At the r²SCAN+U+rVV10 level, Tl<sub>2</sub>NiCl<sub>2</sub>F<sub>2</sub> (space group C2/m) shows a Tl 6s orbital occupancy per atom of 1.8, a mean energy of the filled thallium 6s states measured from the valence band edge of -2.59 eV, a Tl 6p orbital occupancy per atom of 0.6, a mean energy of the filled thallium 6p states measured from the valence band edge of -2.90 eV, a Ni 3d orbital occupancy per atom of 8.2 and a mean energy of the filled nickel 3d states measured from the valence band edge of -2.93 eV.
According to DFT-r2SCAN, ScHfZn<sub>2</sub> (space group P4/mmm) has a Sc 3d orbital occupancy per atom of 2.2, a band center ε_3d − E<sub>F</sub> of occupied Sc states of -1.58 eV, a Hf 5d orbital occupancy per atom of 3.6, a band center ε_5d − E<sub>F</sub> of occupied Hf states of -1.82 eV, a Zn 3d orbital occupancy per atom of 9.9 and a band center ε_3d − E<sub>F</sub> of occupied Zn states of -7.25 eV.
According to r²SCAN+rVV10, BaRhIrSb<sub>2</sub> (space group I-4m2) has a Sb 5s orbital occupancy per atom of 1.7, a band center ε_5s − E<sub>F</sub> of occupied Sb states of -10.17 eV, a Sb 5p orbital occupancy per atom of 3.7 and a band center ε_5p − E<sub>F</sub> of occupied Sb states of -3.88 eV.
At the r²SCAN+rVV10 level, C<sub>19</sub>H<sub>7</sub>BF<sub>10</sub>O (space group P-1) shows an O 2p orbital occupancy per atom of 4.4, a mean energy of the filled oxygen 2p states measured from the valence band edge of -4.30 eV, a F 2p orbital occupancy per atom of 5.2 and a mean energy of the filled fluorine 2p states measured from the valence band edge of -6.24 eV.
At the r²SCAN+rVV10 level, La<sub>4</sub>GeS<sub>3</sub> (space group I4/mmm) shows a La 5d orbital occupancy per atom of 2.0, a La 4f orbital occupancy per atom of 0.2, a band center ε_4f − E<sub>F</sub> of occupied La states of -2.34 eV, a Ge 4s orbital occupancy per atom of 1.3, a band center ε_4s − E<sub>F</sub> of occupied Ge states of -7.86 eV and a Ge 4p orbital occupancy per atom of 2.9.
At the r²SCAN+U level, Sr<sub>2</sub>Co(BO<sub>3</sub>)<sub>2</sub> (space group C2/m) shows a Co 3d orbital occupancy per atom of 7.2, a mean energy of the filled cobalt 3d states measured from the valence band edge of -2.44 eV, a B 2p orbital occupancy per atom of 1.0, a mean energy of the filled boron 2p states measured from the valence band edge of -4.76 eV, an O 2p orbital occupancy per atom of 5.1 and a mean energy of the filled oxygen 2p states measured from the valence band edge of -3.04 eV.
At the DFT-r2SCAN level, TiVMn<sub>2</sub> (space group Fm-3m) shows a Ti 3d orbital occupancy per atom of 3.0, a band center ε_3d − E<sub>F</sub> of occupied Ti states of -1.88 eV, a V 3d orbital occupancy per atom of 3.9, a band center ε_3d − E<sub>F</sub> of occupied V states of -2.04 eV, a Mn 3d orbital occupancy per atom of 5.9 and a band center ε_3d − E<sub>F</sub> of occupied Mn states of -2.06 eV.
At the DFT-r2SCAN level, Ba<sub>2</sub>MgGa<sub>2</sub> (space group Immm) shows a Ba 5p orbital occupancy per atom of 6.0, a band center ε_5p − E<sub>F</sub> of occupied Ba states of -14.18 eV, a Ga 4s orbital occupancy per atom of 1.6, a band center ε_4s − E<sub>F</sub> of occupied Ga states of -5.70 eV, a Ga 4p orbital occupancy per atom of 3.1 and a band center ε_4p − E<sub>F</sub> of occupied Ga states of -1.33 eV.
At the DFT-r2SCAN level, Ba<sub>2</sub>PdCu<sub>3</sub>Ge<sub>4</sub> (space group P-4m2) shows a Ba 5p orbital occupancy per atom of 6.0, a band center ε_5p − E<sub>F</sub> of occupied Ba states of -13.17 eV, a Pd 4d orbital occupancy per atom of 9.3, a band center ε_4d − E<sub>F</sub> of occupied Pd states of -3.41 eV, a Cu 3d orbital occupancy per atom of 9.7 and a band center ε_3d − E<sub>F</sub> of occupied Cu states of -3.13 eV.
At the DFT-r2SCAN level, Sr<sub>2</sub>AgIn<sub>2</sub> (space group C2/m) shows an Ag 4d orbital occupancy per atom of 9.8, a band center ε_4d − E<sub>F</sub> of occupied Ag states of -4.86 eV, an In 5s orbital occupancy per atom of 1.5, a band center ε_5s − E<sub>F</sub> of occupied In states of -5.33 eV, an In 5p orbital occupancy per atom of 2.8 and a band center ε_5p − E<sub>F</sub> of occupied In states of -1.48 eV.
At the r²SCAN+U level, SrNpHfO6 (space group P-31c) shows an O 2p orbital occupancy per atom of 4.7 and a mean energy of the filled oxygen 2p states measured from the valence band edge of -2.12 eV.
At the r²SCAN+U level, Na<sub>3</sub>Fe<sub>2</sub>PdO<sub>6</sub> (space group C2/m) shows a Fe 3d orbital occupancy per atom of 5.7, a mean energy of the filled iron 3d states measured from the valence band edge of -6.36 eV, a Pd 4d orbital occupancy per atom of 8.2, a mean energy of the filled palladium 4d states measured from the valence band edge of -3.28 eV, an O 2p orbital occupancy per atom of 5.2 and a mean energy of the filled oxygen 2p states measured from the valence band edge of -3.33 eV.
At the DFT-r2SCAN level, Ag<sub>2</sub>AuBi (space group P4/mmm) shows a Bi 6p orbital occupancy per atom of 3.6 and a band center ε_6p − E<sub>F</sub> of occupied Bi states of -3.60 eV.
At the r²SCAN+U level, CeCs3F6 (space group Fm-3m) shows a F 2p orbital occupancy per atom of 5.6 and a mean energy of the filled fluorine 2p states measured from the valence band edge of -5.51 eV.
According to r²SCAN+rVV10, Ba2RhP (space group Amm2) has a Ba 5p orbital occupancy per atom of 6.0, a band center ε_5p − E<sub>F</sub> of occupied Ba states of -14.08 eV, a Rh 4d orbital occupancy per atom of 8.8, a band center ε_4d − E<sub>F</sub> of occupied Rh states of -2.10 eV, a P 3p orbital occupancy per atom of 4.5 and a band center ε_3p − E<sub>F</sub> of occupied P states of -2.90 eV.
At the DFT-r2SCAN level, HfZr2Ni3PdAs4 (space group Pm) shows a Pd 4d orbital occupancy per atom of 9.1, a band center ε_4d − E<sub>F</sub> of occupied Pd states of -4.02 eV, an As 4s orbital occupancy per atom of 1.5, a band center ε_4s − E<sub>F</sub> of occupied As states of -12.24 eV, an As 4p orbital occupancy per atom of 3.8 and a band center ε_4p − E<sub>F</sub> of occupied As states of -4.39 eV.